First-principles data

HSE06 gives a Si atom (bonded to 1 F at 1.61 Å and 3 Si at 2.31 to 2.42 Å; bonded to the added F; 1.5 Å into the Si from the interface) at an O vacancy with added 2 F (charge 0; 0.4 Å into the amorphous SiO2 from the interface) in a stack of SiO2/Si(001) (model 2) (remark: one small model of the interface) a ground-state IAO charge of Si of 0.66 e.

HSE06 gives a Si atom (bonded to 4 C at 1.85 to 1.91 Å; 4.8 Å from the defect's centre; 5.8 Å into the 4H-SiC from the interface at the Si face (0001) of 4H-SiC) at interstitial H (charge -1; 2.5 Å into the 4H-SiC from the interface at the Si face (0001) of 4H-SiC) in a stack of nitrided SiO2 film on the polar 4H-SiC surfaces (remark: one small model of the interface) a ground-state IAO charge of Si of 1.05 e.